Computed values

When the reaction O-H* + Hf(MeCp)2Me(OMe) → O-Hf(MeCp)2Me* + MeOH (Hf(MeCp)2Me(OMe) = methoxo(methyl)bis(methylcyclopentadienyl)hafnium) at a full inhibitor layer of ethanol (bound by EtOH + OH* → C2H5O* + H2O; 5.9 per nm²) on amorphous HfO₂ with 6.7 OH per 100 Å² of surface (1.19 nm² cell) is calculated with HSE06-D3(BJ)//r2SCAN+rVV10 (remark: not checked against measurements; a surface atom is drawn up, over an unknown barrier; one patch of a glass that a learned potential made), the reaction energy before product desorption, relative to the separated reactants is 1.34 eV.
We ran transition-state theory on optB88-vdW//r2SCAN+rVV10 on the reaction Hf(NMe2)4 → C8H23HfN4* + H* (by C-H scission; Hf(NMe2)4 = tetrakis(dimethylamido)hafnium) at a full inhibitor layer of 1,3-diisopropylimidazol-2-ylidene (bound by IiPr → IiPr*; 1.3 per nm²), less one molecule per cell, on bare Cu(111) slab (1.48 nm² cell, gas at 10 Pa) (remark: not checked against measurements; an unconfirmed saddle; with estimated vibrations) and found that its Arrhenius parameter E_a for the rate constant from the adsorbed state at 250 °C is 0.76 eV, its log10(k/s⁻¹) from the adsorbed state at 250 °C is 5.8 and its log10 of the reaction probability at 250 °C is -4.6.
We ran r2SCAN+rVV10 on the reaction O-H* + Ta(NMe2)5 → O-Ta(NMe2)4* + HNMe2 (Ta(NMe2)5 = pentakis(dimethylamido)tantalum) on OH-terminated disordered RuO₂ layer on Ru(0001) at 3.8 OH/nm², modelling native ruthenium oxide (1.57 nm² cell) (remark: its electronic state is in doubt; one patch of a glass that a learned potential made) and found that its final-state (FS) bond length of the new Ta–O bond is 2.02 Å.
When the reaction Hf(NMe2)4 → Hf(NMe2)3* + NMe2* (Hf(NMe2)4 = tetrakis(dimethylamido)hafnium) at a full inhibitor layer of 3-hexyne (bound by hexyne → C6H9* + ½ H2; 3.2 per nm²), less one molecule per cell, on distorted bare cubic TaN(100) surface (1.54 nm² cell) is calculated with r2SCAN+rVV10 (remark: not checked against measurements; from a constrained structure, not a true saddle; its electronic state is in doubt; the ideal slab's distortion is peculiar to this cell), the E_TS − E(separated reactants) is 0.29 eV, the reaction barrier from the adsorbed state is 1.41 eV and the inhibitor-induced shift in transition-state energy (inhibited minus uninhibited surface, each at its best site) is 3.63 eV.
We ran rev-vdW-DF2//r2SCAN+rVV10 on the reaction Mo(MeCp)(CO)2(NO) → O* + C8H7MoNO2* (Mo(MeCp)(CO)2(NO) = dicarbonyl(methylcyclopentadienyl)(nitrosyl)molybdenum) at a full inhibitor layer of aniline (bound by aniline → C6H6N* + ½ H2; 2.7 per nm²), less one molecule per cell, on bare W(110) (1.48 nm² cell) (remark: not checked against measurements) and found that its reaction energy before product desorption, relative to the separated reactants is -6.78 eV.
When the reaction Ru(cymene)(chd) → Ru(cymene)* + chd* (Ru(cymene)(chd) = (1,3-cyclohexadiene)(p-cymene)ruthenium) at a full inhibitor layer of bis(dimethylamino)dimethylsilane (bound by SiMe2(NMe2)2 → SiC4H12N* + C2H6N*; 1.1 per nm²) on pristine (100) surface of TiN (1.78 nm² cell) is calculated with r2SCAN+rVV10 (remark: not checked against measurements; an unconfirmed saddle; other bonds change too), the E_TS − E(separated reactants) is 1.35 eV and the reaction barrier from the adsorbed state is 2.19 eV.
When a full inhibitor layer of phenylphosphonic acid (bound by PhPO3H2 + OH* → PC6H6O3* + H2O) on methylated amorphous SiO₂ with 2.8 Si-CH₃/nm² and 1.4 OH/nm² (model of SiOCH) (1.45 nm² cell, 0.7 molecules per nm²) is calculated with r2SCAN+rVV10 (remark: another form might fill its gaps; one patch of a glass that a learned potential made; the slab may have a lower form), the inhibitor-induced change in the dipole moment of the cell, relative to the uninhibited surface, positive if its positive end points away from the surface is 0.11 e Å.
We ran transition-state theory on rev-vdW-DF2//r2SCAN+rVV10 on bis(ethylcyclopentadienyl)ruthenium adsorbed on a full inhibitor layer of 3-hexyne (bound by hexyne + H* → C6H11*; 2.7 per nm²), less one molecule per cell, on model native oxide of Mo: a-MoO₃, 4.1 OH nm⁻² (1.46 nm² cell, gas at 10 Pa) (remark: not checked against measurements; one patch of a glass that a learned potential made; with estimated vibrations) and found that its log10 of the equilibrium fractional coverage of the molecular (non-dissociated) precursor state at 250 °C, ignoring its reactions is -8.2.